Relaxed structures from a DFT study of the reaction O-Zr(OtBu)3* + H2O → O-Zr(OH)(OtBu)2* + tBuOH (co-reactant's ligand exchange; following O-H* + Zr(OtBu)4 → O-Zr(OtBu)3* + tBuOH; the grafted Zr is bonded to two O of the surface) on hydroxylated monoclinic ZrO2(-111), with 4.5 bridging OH per nm²

They can include metastable forms, forms that only their symmetry keeps from distorting, and reference structures, such as a clean host or a free molecule. Many lattices were held, and may come from another functional. Learned potentials proposed many of the starting structures, and made any amorphous part.

A slab (8 C, 30 H, 81 O and 37 Zr atoms), relaxed in r2SCAN+rVV10 with the first 45 atoms held:
156
Lattice="11.9703 0 0 -4.9808 11.1149 0 0 0 30" pbc="T T F"
H 0.136 2.003 6.001
H 6.455 5.707 6.001
H 0.808 9.414 6
H 7.439 2.71 6.131
H 1.79 6.416 6.131
H -3.862 10.115 6.135
O -0.314 2.757 6.399
O 6.005 6.461 6.4
O 0.357 10.167 6.4
O 7.946 3.331 6.665
O 2.297 7.037 6.664
O -3.355 10.739 6.665
O 10.665 0.424 7.316
O 5.014 4.129 7.315
O -0.636 7.834 7.316
O 4.15 0.677 7.63
O 8.146 0.699 7.563
Zr 9.684 2.355 7.648
O -1.501 4.382 7.631
O 2.496 4.404 7.561
Zr 4.033 6.059 7.648
O -3.154 8.109 7.562
O 4.819 8.087 7.63
Zr -1.617 9.764 7.648
Zr 3.741 2.632 8.046
Zr -1.91 6.337 8.046
Zr 4.411 10.042 8.046
Zr 6.226 0.108 8.101
Zr 0.575 3.813 8.1
Zr 6.894 7.518 8.101
O 1.75 2.014 8.175
O 8.07 5.719 8.178
O 2.42 9.424 8.178
Zr 0.501 0.4 8.405
Zr 6.821 4.106 8.405
Zr 1.17 7.811 8.405
O 5.89 2.14 8.743
O 0.24 5.845 8.743
O 6.559 9.55 8.743
O -0.659 2.231 9.026
O 5.661 5.936 9.027
O 0.01 9.641 9.027
O 8.57 3.07 9.241
O 2.919 6.775 9.241
O -2.731 10.48 9.24
O 3.792 3.01 9.98
O -1.859 6.696 9.995
O 4.47 10.434 9.991
O 6.687 0.182 10.316
O 1.021 3.905 10.311
O 7.356 7.592 10.33
O 0.241 0.315 10.546
O 6.57 4.022 10.543
O 0.916 7.727 10.545
Zr 5.564 2.025 10.839
Zr -0.092 5.736 10.843
Zr 6.22 9.452 10.872
O 4.252 0.467 11.042
O 4.918 7.874 11.02
O -1.407 4.167 11.07
Zr -0.275 2.336 11.169
Zr 6.042 6.038 11.165
Zr 0.394 9.746 11.168
Zr 8.614 3.534 11.29
Zr 2.972 7.267 11.256
Zr -2.681 10.96 11.252
O 4.082 5.448 11.396
O -1.569 9.13 11.393
O 9.753 1.73 11.452
Zr 8.447 0.147 11.603
Zr 2.774 3.877 11.568
Zr -2.878 7.564 11.591
O 1.788 1.877 11.862
O 8.103 5.545 11.922
O 2.457 9.292 11.903
O 7.296 1.983 12.086
O 1.645 5.703 12.112
O -3.993 9.401 12.111
O 4.562 2.974 12.399
O -1.089 6.619 12.447
O 5.209 10.288 12.466
O -0.207 2.821 13.207
O 6.089 6.492 13.194
O 0.415 10.137 13.193
O 3.319 7.348 13.394
O -2.314 11.064 13.389
O 8.916 3.614 13.537
O 8.156 0.068 13.729
O 2.448 3.745 13.671
O -3.221 7.448 13.691
Zr 1.538 1.756 14.007
Zr 2.167 9.194 14.037
Zr 7.821 5.475 14.058
O 0.24 0.171 14.211
Zr 2.155 5.795 14.32
Zr -3.571 9.481 14.321
Zr 7.64 2.021 14.379
Zr 4.549 3.236 14.352
Zr -1.06 6.992 14.382
O 0.949 7.59 14.373
O 5.664 1.416 14.467
Zr 5.27 10.667 14.489
O 6.579 3.854 14.552
Zr -1.215 3.654 14.79
O 0.205 5.202 14.822
O 4.177 5.216 14.792
Zr 4.963 7.256 14.772
O -1.487 8.92 14.813
O 6.473 8.874 14.777
Zr -0.711 10.949 14.771
O 9.817 1.67 15.04
O -2.329 5.472 15.09
O 3.969 9.134 15.1
O 3.29 1.776 15.161
O 0.499 2.536 15.72
O 6.654 6.298 15.793
O 1.09 10.121 15.759
O -2.719 10.547 16.014
O 3.031 6.819 16.063
H 1.598 10.86 16.141
H 6.352 5.495 16.237
H 1.778 0.171 16.404
O 7.598 1.624 16.403
H 1 3.023 16.38
H 2.574 7.584 16.435
O 5.439 10.926 16.718
O 10.218 3.476 17.025
Zr 9.369 1.565 17.15
H -1.423 6.248 17.17
H 5.386 10.139 17.268
H 0.106 5.369 17.412
H 8.394 5.244 17.779
C -0.862 5.612 17.857
C -1.656 4.355 18.186
H 2.694 9.852 18.333
C 8.894 4.724 18.601
H 6.29 0.82 18.714
H -0.687 6.178 18.775
H 0.07 3.295 18.95
H 8.317 3.829 18.864
O 8.897 0.995 18.965
C -0.93 3.583 19.287
H 4.076 9.501 19.401
C 3.064 9.916 19.362
H 8.904 5.382 19.474
H 10.489 2.683 19.578
C 6.648 0.849 19.747
C 8.051 0.255 19.832
H 2.42 9.299 19.995
H 6.66 1.893 20.075
H -0.821 4.203 20.181
H 5.947 0.295 20.379
C 8.607 0.367 21.247
H 4.642 11.082 21.287
H 8.634 1.415 21.557
H 3.005 10.929 21.958

A slab (8 C, 30 H, 81 O and 37 Zr atoms), relaxed in r2SCAN+rVV10 with the first 45 atoms held:
156
Lattice="11.9703 0 0 -4.9808 11.1149 0 0 0 30" pbc="T T F"
H 0.136 2.003 6.001
H 6.455 5.707 6.001
H 0.808 9.414 6
H 7.439 2.71 6.131
H 1.79 6.416 6.131
H -3.862 10.115 6.135
O -0.314 2.757 6.399
O 6.005 6.461 6.4
O 0.357 10.167 6.4
O 7.946 3.331 6.665
O 2.297 7.037 6.664
O -3.355 10.739 6.665
O 10.665 0.424 7.316
O 5.014 4.129 7.315
O -0.636 7.834 7.316
O 4.15 0.677 7.63
O 8.146 0.699 7.563
Zr 9.684 2.355 7.648
O -1.501 4.382 7.631
O 2.496 4.404 7.561
Zr 4.033 6.059 7.648
O -3.154 8.109 7.562
O 4.819 8.087 7.63
Zr -1.617 9.764 7.648
Zr 3.741 2.632 8.046
Zr -1.91 6.337 8.046
Zr 4.411 10.042 8.046
Zr 6.226 0.108 8.101
Zr 0.575 3.813 8.1
Zr 6.894 7.518 8.101
O 1.75 2.014 8.175
O 8.07 5.719 8.178
O 2.42 9.424 8.178
Zr 0.501 0.4 8.405
Zr 6.821 4.106 8.405
Zr 1.17 7.811 8.405
O 5.89 2.14 8.743
O 0.24 5.845 8.743
O 6.559 9.55 8.743
O -0.659 2.231 9.026
O 5.661 5.936 9.027
O 0.01 9.641 9.027
O 8.57 3.07 9.241
O 2.919 6.775 9.241
O -2.731 10.48 9.24
O 3.792 3.01 9.98
O -1.859 6.696 9.995
O 4.47 10.435 9.992
O 6.687 0.182 10.315
O 1.021 3.905 10.311
O 7.355 7.593 10.331
O 0.24 0.315 10.546
O 6.57 4.022 10.543
O 0.917 7.727 10.545
Zr 5.565 2.024 10.839
Zr -0.092 5.736 10.843
Zr 6.219 9.453 10.873
O 4.252 0.467 11.043
O 4.918 7.875 11.019
O -1.407 4.167 11.071
Zr -0.275 2.336 11.169
Zr 6.042 6.039 11.164
Zr 0.395 9.747 11.168
Zr 8.614 3.533 11.291
Zr 2.972 7.268 11.256
Zr -2.681 10.96 11.252
O 4.082 5.448 11.396
O -1.569 9.13 11.393
O 9.753 1.729 11.451
Zr 8.447 0.147 11.604
Zr 2.774 3.876 11.568
Zr -2.878 7.565 11.59
O 1.788 1.877 11.862
O 8.103 5.545 11.921
O 2.458 9.293 11.903
O 7.295 1.982 12.087
O 1.646 5.703 12.112
O -3.994 9.402 12.11
O 4.561 2.973 12.399
O -1.089 6.621 12.446
O 5.209 10.289 12.468
O -0.207 2.82 13.205
O 6.089 6.492 13.193
O 0.415 10.138 13.193
O 3.32 7.348 13.393
O -2.315 11.064 13.39
O 8.913 3.611 13.535
O 8.157 0.069 13.731
O 2.448 3.745 13.67
O -3.222 7.449 13.69
Zr 1.537 1.756 14.007
Zr 2.168 9.194 14.037
Zr 7.819 5.474 14.055
O 0.241 0.171 14.212
Zr 2.156 5.795 14.317
Zr -3.57 9.481 14.321
Zr 7.639 2.02 14.385
Zr 4.549 3.235 14.352
Zr -1.058 6.992 14.381
O 0.95 7.59 14.372
O 5.665 1.416 14.469
Zr 5.27 10.668 14.492
O 6.578 3.854 14.553
Zr -1.216 3.655 14.787
O 0.207 5.202 14.821
O 4.176 5.216 14.791
Zr 4.963 7.256 14.773
O -1.487 8.92 14.813
O 6.473 8.875 14.779
Zr -0.711 10.949 14.772
O 9.819 1.674 15.044
O -2.329 5.471 15.078
O 3.97 9.134 15.099
O 3.289 1.775 15.161
O 0.498 2.538 15.721
O 6.655 6.298 15.793
O 1.089 10.118 15.759
O -2.717 10.544 16.016
O 3.035 6.821 16.061
H 6.352 5.494 16.235
H 1.596 10.85 16.153
H 1.781 0.17 16.404
O 7.601 1.629 16.411
H 1.002 3.032 16.374
H 2.58 7.589 16.429
O 5.443 10.934 16.72
O 10.21 3.495 17.018
Zr 9.375 1.574 17.152
H -1.567 6.297 17.167
H 0.013 5.489 17.326
H 5.438 10.153 17.279
C -0.944 5.682 17.818
H 8.336 5.181 17.852
C -1.658 4.383 18.173
C 8.895 4.683 18.65
H -0.753 6.246 18.734
H 1.787 10.717 18.782
H 0.155 3.424 18.865
H 8.372 3.764 18.937
O 8.981 1.05 18.995
C -0.847 3.65 19.242
H 3.918 9.53 19.323
H 6.404 1.17 19.518
H 10.637 2.717 19.539
H 8.912 5.343 19.522
C 6.867 0.196 19.696
C 8.339 0.37 20.058
H -0.743 4.271 20.136
C 4.034 10.127 20.233
H 5.101 10.258 20.434
H 1.343 10.804 20.498
H 3.589 9.57 21.062
H 8.04 2.199 21.169
C 8.493 1.215 21.319
H 9.552 1.355 21.555
H 8.008 0.738 22.174

A slab (8 C, 30 H, 81 O and 37 Zr atoms), relaxed in r2SCAN+rVV10 with the first 45 atoms held:
156
Lattice="11.9703 0 0 -4.9808 11.1149 0 0 0 30" pbc="T T F"
H 0.136 2.003 6.001
H 6.455 5.707 6.001
H 0.808 9.414 6
H 7.439 2.71 6.131
H 1.79 6.416 6.131
H -3.862 10.115 6.135
O -0.314 2.757 6.399
O 6.005 6.461 6.4
O 0.357 10.167 6.4
O 7.946 3.331 6.665
O 2.297 7.037 6.664
O -3.355 10.739 6.665
O 10.665 0.424 7.316
O 5.014 4.129 7.315
O -0.636 7.834 7.316
O 4.15 0.677 7.63
O 8.146 0.699 7.563
Zr 9.684 2.355 7.648
O -1.501 4.382 7.631
O 2.496 4.404 7.561
Zr 4.033 6.059 7.648
O -3.154 8.109 7.562
O 4.819 8.087 7.63
Zr -1.617 9.764 7.648
Zr 3.741 2.632 8.046
Zr -1.91 6.337 8.046
Zr 4.411 10.042 8.046
Zr 6.226 0.108 8.101
Zr 0.575 3.813 8.1
Zr 6.894 7.518 8.101
O 1.75 2.014 8.175
O 8.07 5.719 8.178
O 2.42 9.424 8.178
Zr 0.501 0.4 8.405
Zr 6.821 4.106 8.405
Zr 1.17 7.811 8.405
O 5.89 2.14 8.743
O 0.24 5.845 8.743
O 6.559 9.55 8.743
O -0.659 2.231 9.026
O 5.661 5.936 9.027
O 0.01 9.641 9.027
O 8.57 3.07 9.241
O 2.919 6.775 9.241
O -2.731 10.48 9.24
O 3.79 3 9.988
O -1.854 6.704 9.998
O 4.468 10.444 9.976
O 6.677 0.185 10.305
O 1.025 3.901 10.323
O 7.351 7.577 10.318
O 0.245 0.323 10.544
O 6.574 4.026 10.545
O 0.914 7.719 10.541
Zr 5.56 2.028 10.844
Zr -0.097 5.738 10.858
Zr 6.221 9.448 10.861
O 4.919 7.868 11.031
O 4.25 0.466 11.073
O -1.406 4.174 11.067
Zr 0.403 9.736 11.129
Zr -0.269 2.336 11.18
Zr 6.044 6.036 11.169
Zr 8.616 3.546 11.289
Zr 2.975 7.257 11.252
Zr -2.69 10.945 11.267
O 4.076 5.441 11.387
O -1.556 9.131 11.405
O 9.757 1.745 11.458
Zr 8.447 0.158 11.582
Zr 2.776 3.869 11.586
Zr -2.881 7.568 11.589
O 1.8 1.857 11.89
O 8.112 5.562 11.929
O 2.46 9.287 11.879
O 7.302 1.993 12.08
O 1.645 5.699 12.127
O -3.997 9.387 12.062
O 4.576 2.984 12.421
O 5.189 10.302 12.418
O -1.087 6.642 12.471
O -0.185 2.867 13.208
O 6.078 6.435 13.203
O 0.436 10.138 13.157
O 3.316 7.343 13.397
O 8.916 3.646 13.534
O -2.341 11.007 13.464
O 8.151 0.063 13.697
O 2.459 3.731 13.69
O -3.194 7.485 13.708
Zr 1.535 1.738 14.031
Zr 2.207 9.182 14.022
O 0.214 0.171 14.114
Zr 7.811 5.477 14.07
Zr 2.135 5.792 14.331
O 5.705 1.43 14.439
Zr 7.685 2.027 14.384
Zr 4.55 3.232 14.38
Zr -1.078 7.052 14.413
O 0.929 7.624 14.355
Zr -3.629 9.47 14.37
Zr 5.249 10.666 14.439
O 6.596 3.848 14.613
O 6.383 8.836 14.593
Zr -0.586 10.954 14.667
Zr -1.211 3.683 14.786
O 4.167 5.205 14.808
O 0.176 5.265 14.813
Zr 4.95 7.261 14.778
O 9.812 1.69 14.967
O -1.544 9.015 15.037
O -2.333 5.501 15.102
O 3.947 9.154 15.113
O 3.315 1.689 15.164
O 0.516 2.613 15.667
O 1.133 10.13 15.726
O 6.662 6.34 15.795
O 3.015 6.835 16.052
H 1.669 10.85 16.12
H 6.381 5.558 16.287
O -3.69 10.196 16.319
O 7.68 1.458 16.374
H 2.575 7.606 16.434
H 0.761 2.539 16.591
O 5.682 10.94 16.613
H 6.628 10.668 16.744
H -3.091 9.778 16.946
O 10.233 3.404 17.024
Zr 9.48 1.448 17.105
H -1.578 6.183 17.212
H 0.011 5.399 17.392
H 8.331 5.027 17.874
C -0.955 5.577 17.871
H 3.644 9.504 18.056
C -1.654 4.266 18.204
H 2.127 10.277 18.566
C 8.891 4.531 18.672
H -0.785 6.136 18.795
O 9.141 0.824 18.928
H 0.178 3.345 18.898
H 8.381 3.599 18.944
C 3.055 9.822 18.924
C -0.839 3.525 19.262
H 5.753 9.889 19.362
H 10.669 2.569 19.529
H 2.802 8.936 19.515
H 8.887 5.181 19.552
C 3.852 10.827 19.757
H -0.766 4.123 20.174
C 5.166 10.209 20.228
H 7.078 0.665 20.577
H 5.746 10.942 20.796
C 8.007 0.214 20.936
H 4.985 9.34 20.867
H 8.565 0.97 21.495
H 2.775 10.509 21.616

A slab (8 C, 30 H, 81 O and 37 Zr atoms), relaxed in r2SCAN+rVV10 with the first 45 atoms held:
156
Lattice="11.9703 0 0 -4.9808 11.1149 0 0 0 30" pbc="T T F"
H 0.136 2.003 6.001
H 6.455 5.707 6.001
H 0.808 9.414 6
H 7.439 2.71 6.131
H 1.79 6.416 6.131
H -3.862 10.115 6.135
O -0.314 2.757 6.399
O 6.005 6.461 6.4
O 0.357 10.167 6.4
O 7.946 3.331 6.665
O 2.297 7.037 6.664
O -3.355 10.739 6.665
O 10.665 0.424 7.316
O 5.014 4.129 7.315
O -0.636 7.834 7.316
O 4.15 0.677 7.63
O 8.146 0.699 7.563
Zr 9.684 2.355 7.648
O -1.501 4.382 7.631
O 2.496 4.404 7.561
Zr 4.033 6.059 7.648
O -3.154 8.109 7.562
O 4.819 8.087 7.63
Zr -1.617 9.764 7.648
Zr 3.741 2.632 8.046
Zr -1.91 6.337 8.046
Zr 4.411 10.042 8.046
Zr 6.226 0.108 8.101
Zr 0.575 3.813 8.1
Zr 6.894 7.518 8.101
O 1.75 2.014 8.175
O 8.07 5.719 8.178
O 2.42 9.424 8.178
Zr 0.501 0.4 8.405
Zr 6.821 4.106 8.405
Zr 1.17 7.811 8.405
O 5.89 2.14 8.743
O 0.24 5.845 8.743
O 6.559 9.55 8.743
O -0.659 2.231 9.026
O 5.661 5.936 9.027
O 0.01 9.641 9.027
O 8.57 3.07 9.241
O 2.919 6.775 9.241
O -2.731 10.48 9.24
O 3.792 3.011 9.98
O -1.859 6.696 9.995
O 4.47 10.434 9.992
O 6.687 0.181 10.315
O 1.021 3.905 10.311
O 7.356 7.592 10.331
O 0.241 0.316 10.547
O 6.57 4.021 10.544
O 0.917 7.727 10.546
Zr 5.565 2.024 10.839
Zr -0.092 5.736 10.844
Zr 6.219 9.452 10.872
O 4.252 0.467 11.042
O 4.919 7.874 11.02
O -1.407 4.167 11.072
Zr -0.275 2.336 11.169
Zr 6.042 6.038 11.165
Zr 0.394 9.747 11.168
Zr 8.614 3.531 11.292
Zr 2.971 7.268 11.256
Zr -2.681 10.96 11.253
O 4.081 5.448 11.396
O -1.568 9.13 11.394
O 9.753 1.729 11.453
Zr 8.446 0.147 11.604
Zr 2.774 3.877 11.568
Zr -2.878 7.564 11.591
O 1.788 1.877 11.862
O 8.104 5.544 11.924
O 2.457 9.293 11.903
O 7.295 1.981 12.088
O 1.645 5.703 12.113
O -3.993 9.401 12.11
O 4.562 2.974 12.401
O -1.088 6.62 12.447
O 5.209 10.287 12.466
O -0.206 2.823 13.206
O 6.088 6.488 13.194
O 0.416 10.14 13.194
O 3.321 7.348 13.394
O -2.312 11.064 13.389
O 8.911 3.607 13.539
O 8.158 0.07 13.731
O 2.449 3.746 13.672
O -3.222 7.449 13.691
Zr 1.538 1.756 14.007
Zr 2.168 9.194 14.038
Zr 7.82 5.472 14.057
O 0.241 0.172 14.208
Zr 2.156 5.795 14.32
Zr -3.57 9.482 14.321
Zr 7.639 2.016 14.394
Zr 4.55 3.236 14.355
Zr -1.058 6.993 14.383
O 0.95 7.59 14.368
O 5.665 1.416 14.475
Zr 5.271 10.667 14.488
O 6.579 3.852 14.563
Zr -1.216 3.655 14.788
O 0.208 5.203 14.83
O 4.177 5.217 14.795
Zr 4.964 7.257 14.772
O -1.488 8.92 14.814
O 6.474 8.874 14.779
Zr -0.71 10.949 14.773
O 9.823 1.672 15.047
O -2.328 5.469 15.075
O 3.971 9.134 15.099
O 3.289 1.776 15.161
O 0.497 2.536 15.722
O 6.655 6.299 15.794
O 1.087 10.111 15.758
O -2.72 10.548 16.014
O 3.031 6.824 16.06
H 6.351 5.493 16.231
H 1.596 10.835 16.166
H 1.777 0.174 16.402
O 7.608 1.609 16.422
H 1.004 3.036 16.369
H 2.572 7.591 16.427
O 5.456 10.926 16.711
O 10.204 3.492 17.017
Zr 9.387 1.564 17.154
H -1.729 6.299 17.213
H -0.098 5.58 17.29
H 5.453 10.14 17.263
C -1.043 5.71 17.824
H 8.277 5.045 17.96
C -1.662 4.364 18.184
C 8.898 4.574 18.727
H -0.844 6.265 18.744
H 0.24 3.524 18.787
O 9.091 1.055 19.017
H 8.443 3.624 19.029
H 3.052 9.742 19.041
C -0.762 3.664 19.202
H 1.798 10.963 19.313
H -1.168 2.689 19.485
H 8.916 5.226 19.605
C 2.647 10.45 19.772
H 5.354 10.056 20.023
H -0.671 4.267 20.11
C 8.697 0.347 20.176
H 2.291 9.885 20.638
H 7.269 1.866 20.745
C 4.942 10.758 20.753
H 10.696 0.373 21.005
C 8.134 1.354 21.175
H 8.891 2.103 21.424
H 4.685 10.2 21.658
H 7.822 0.858 22.098

A slab (8 C, 30 H, 81 O and 37 Zr atoms), relaxed in r2SCAN+rVV10 with the first 45 atoms held:
156
Lattice="11.9703 0 0 -4.9808 11.1149 0 0 0 30" pbc="T T F"
H 0.136 2.003 6.001
H 6.455 5.707 6.001
H 0.808 9.414 6
H 7.439 2.71 6.131
H 1.79 6.416 6.131
H -3.862 10.115 6.135
O -0.314 2.757 6.399
O 6.005 6.461 6.4
O 0.357 10.167 6.4
O 7.946 3.331 6.665
O 2.297 7.037 6.664
O -3.355 10.739 6.665
O 10.665 0.424 7.316
O 5.014 4.129 7.315
O -0.636 7.834 7.316
O 4.15 0.677 7.63
O 8.146 0.699 7.563
Zr 9.684 2.355 7.648
O -1.501 4.382 7.631
O 2.496 4.404 7.561
Zr 4.033 6.059 7.648
O -3.154 8.109 7.562
O 4.819 8.087 7.63
Zr -1.617 9.764 7.648
Zr 3.741 2.632 8.046
Zr -1.91 6.337 8.046
Zr 4.411 10.042 8.046
Zr 6.226 0.108 8.101
Zr 0.575 3.813 8.1
Zr 6.894 7.518 8.101
O 1.75 2.014 8.175
O 8.07 5.719 8.178
O 2.42 9.424 8.178
Zr 0.501 0.4 8.405
Zr 6.821 4.106 8.405
Zr 1.17 7.811 8.405
O 5.89 2.14 8.743
O 0.24 5.845 8.743
O 6.559 9.55 8.743
O -0.659 2.231 9.026
O 5.661 5.936 9.027
O 0.01 9.641 9.027
O 8.57 3.07 9.241
O 2.919 6.775 9.241
O -2.731 10.48 9.24
O 3.791 3.01 9.98
O -1.859 6.696 9.995
O 4.469 10.434 9.991
O 6.686 0.182 10.316
O 1.021 3.905 10.311
O 7.355 7.592 10.331
O 0.241 0.316 10.547
O 6.57 4.022 10.544
O 0.916 7.727 10.545
Zr 5.564 2.025 10.839
Zr -0.092 5.736 10.843
Zr 6.219 9.452 10.872
O 4.251 0.467 11.044
O 4.918 7.874 11.02
O -1.407 4.167 11.07
Zr -0.276 2.336 11.169
Zr 6.042 6.038 11.165
Zr 0.394 9.747 11.169
Zr 8.614 3.533 11.291
Zr 2.971 7.267 11.257
Zr -2.682 10.96 11.253
O 4.081 5.448 11.396
O -1.569 9.13 11.394
O 9.752 1.73 11.453
Zr 8.447 0.147 11.603
Zr 2.774 3.877 11.569
Zr -2.878 7.564 11.591
O 1.786 1.878 11.864
O 8.103 5.545 11.923
O 2.457 9.292 11.903
O 7.295 1.982 12.088
O 1.644 5.703 12.113
O -3.993 9.401 12.11
O 4.562 2.975 12.4
O -1.089 6.62 12.447
O 5.208 10.288 12.465
O -0.208 2.824 13.209
O 6.087 6.488 13.194
O 0.413 10.136 13.194
O 3.319 7.348 13.395
O -2.315 11.065 13.39
O 8.912 3.612 13.538
O 8.156 0.068 13.73
O 2.447 3.745 13.672
O -3.223 7.448 13.691
Zr 1.537 1.757 14.009
Zr 2.167 9.194 14.037
Zr 7.819 5.474 14.057
O 0.24 0.17 14.21
Zr 2.154 5.795 14.322
Zr -3.572 9.481 14.321
Zr 7.637 2.019 14.385
Zr 4.548 3.235 14.354
Zr -1.059 6.992 14.383
O 0.949 7.59 14.374
O 5.663 1.415 14.47
Zr 5.269 10.667 14.49
O 6.577 3.853 14.558
Zr -1.217 3.655 14.792
O 0.206 5.204 14.83
O 4.176 5.216 14.795
Zr 4.962 7.256 14.774
O -1.488 8.92 14.811
O 6.471 8.872 14.774
Zr -0.713 10.949 14.773
O 9.816 1.672 15.044
O -2.33 5.471 15.084
O 3.968 9.134 15.101
O 3.288 1.777 15.163
O 0.493 2.537 15.723
O 6.653 6.299 15.794
O 1.089 10.117 15.76
O -2.718 10.545 16.015
O 3.032 6.821 16.063
H 1.599 10.853 16.145
H 6.349 5.494 16.233
H 1.779 0.169 16.404
O 7.599 1.616 16.41
H 0.993 3.021 16.387
H 2.574 7.589 16.429
O 5.454 10.93 16.707
O 10.201 3.484 17.029
Zr 9.375 1.562 17.15
H -1.637 6.28 17.231
H 5.418 10.148 17.266
H -0.04 5.499 17.351
H 8.294 5.087 17.91
C -0.991 5.666 17.863
C -1.674 4.347 18.203
H 3.4 9.521 18.555
C 8.878 4.606 18.699
H 6.512 0.066 18.796
H -0.793 6.218 18.786
H 0.164 3.414 18.867
O 8.991 0.948 18.97
H 8.385 3.672 18.995
C -0.843 3.605 19.249
H 10.665 2.651 19.524
H 8.889 5.266 19.571
H 4.835 9.63 19.609
C 3.75 9.767 19.564
C 6.856 0.299 19.808
C 8.365 0.094 19.91
H 6.603 1.34 20.024
H -0.754 4.202 20.16
H 3.29 9.064 20.263
H 1.343 10.771 20.514
C 8.874 0.463 21.299
H 9.958 0.332 21.354
H 8.642 1.509 21.515
H 3.427 10.955 22.067
